Calculated properties

compound & case & method & result \\
\hline
Rh(CH2CHCHCH2)* on Rh(100) & - & rev-vdW-DF2 & net atoms-in-molecules (AIM) charge of the adsorbate -0.03 e; work function shift on adsorption at 1 adsorbate per 1.16 nm² -0.74 eV; highest harmonic vibrational frequency of the adsorbate 3087 1/cm \\
NH2NH adsorbed on PF3-precovered Mo(110) with 3.6 PF3 per nm² & surface cell area 1.12 nm² & rev-vdW-DF2 & net atoms-in-molecules (AIM) charge of the adsorbate -0.39 e; adsorption-induced work function change -0.24 eV; highest harmonic vibrational frequency of the adsorbate 3351 1/cm \\
HI on Ir(111) + 2.5 Me-amd/nm² precoverage & 1.61 nm² cell, Me-amd: N,N'-dimethylacetamidinate & rev-vdW-DF2 & net atoms-in-molecules (AIM) charge of the adsorbate -0.07 e; adsorption-induced work function change 0.11 eV; highest harmonic vibrational frequency of the adsorbate 1833 1/cm \\